substitutional C on an O site with added H near the amorphous Al2O3/amorphous InGaZnO4 interface (a-InGaZnO4 side of interface 1, d = 1.2 Å) was studied in DFT-r2SCAN (remark: one site in one model; the glass itself may hold the carrier; the passivant doesn't stay bonded at the defect; includes a wider rearrangement of the stack; an unsure charge correction; its depth differs with its charge; the same calculation in HSE06 missed its lab check), where its Fermi level above the amorphous InGaZnO4 VBM at which charge states +7 and +5 have equal formation energy equals 1.16 eV.

The band of the symmetric Ru-C stretch of CH bonded to two C and Ru (mixed with the skeletal bend at CH bonded to two C and Ru; one mode per cell) at the reacting site before the step C5H5* → C5H4* + H* (earlier: Cp is adsorbed alone) on bare ruthenium (0001) substrate (A_cell = 1.0 nm²) was studied in DFT-PBEsol (remark: not checked against measurements), where its IR intensity per cell with the field normal to the surface equals 0.2 km/mol.

Within DFT-PBEsol, polar orthorhombic (Pca21) Hf0.5Zr0.5O2 with Lu on 6.25% of the cation sites and compensating vacancies on 1.56% of the O sites ((001) film at -2% biaxial strain, one quasi-random Hf15Zr15Lu2O63 cell, uniform polarization reversal through the tetragonal structure) (remark: not checked against measurements) is found to have a barrier height for polarization switching of 42.0 meV per formula unit, an energy offset of the reversed-polarization state from the starting state, without dopant migration of 11.4 meV per formula unit and a spontaneous polarization Ps (half the switched charge along c) of 55.4 μC cm⁻².

Within B3LYP-D4/C-PCM, TS1 for NH3-assisted Si–N hydrolysis of Si(NHSiH3)2(NH2)-NH2 (Si3N4 cluster model) in water (3 further explicit waters, etchant at 1 mol/L, associative path; at this point: Si-O forms and H transfer) is found to have a Si-N bond distance (bond to the leaving group) of 1.822 angstrom, an imaginary frequency magnitude of 663 1/cm, an internuclear distance of the nascent Si–O bond of 2.013 angstrom and a ∠(incoming group···central atom–leaving group) of 175 deg.

Si-H scission by HF (aq., Si(SiH3)3-H cluster for Si) (with 4 extra explicit water molecules and 1 M etchant, via a direct route with no adduct, other than the lowest route identified) was studied in DLPNO-CCSD(T)/CBS//B3LYP-D4 plus ωB97M-V/SMD solvation (remark: this method missed its lab check), where its Δ‡G at 25 °C (greatest increase from the reactants or any preceding local minimum) equals 116.4 kJ/mol.

Within r2SCAN+rVV10 on rescaled r2SCAN geometries, Cl diffusing interstitially in Ti (P6_3/mmc, hexagonal) (remark: not checked against measurements) is found to have a classical (001) in-plane migration barrier (no ZPE) of 1.25 eV and a diffusion barrier in the (001) plane with r2SCAN zero-point correction of 1.23 eV.

the gas-phase protolysis PtH(CH3)(CO)2 + H2 → PtH2(CO)2 + CH4 was studied in ωB97X-D3(BJ), where its length of the newly formed Pt–H bond in the first product equals 1.60 angstrom, its Pt–H Mayer bond order in the first product (new bond) equals 0.85, its net atomic charge of Pt in the first product by Hirshfeld partitioning equals 0.11 e, its length of the newly formed H–C bond in the second product equals 1.10 angstrom and its Mayer's bond order for the new hydrogen-carbon bond in the second-listed product equals 1.00.

a ferroelectric o-phase (Pca21) HfO2 (001) layer between two grounded Rh (110) contacts (8 cation planes thick, fcc Rh strained to fit the film, abrupt single-domain model, polarization counted from cubic fluorite, polarized from bottom to top, with one O moved from the film's outermost layer into the electrode at the bottom interface, one per 79 Å², neutral cell) was studied in PBEsol on r2SCAN+rVV10 geometries (remark: the same calculation in r2SCAN+rVV10 missed its lab check), where its energy change on moving that oxygen atom into the electrode equals 2.88 eV.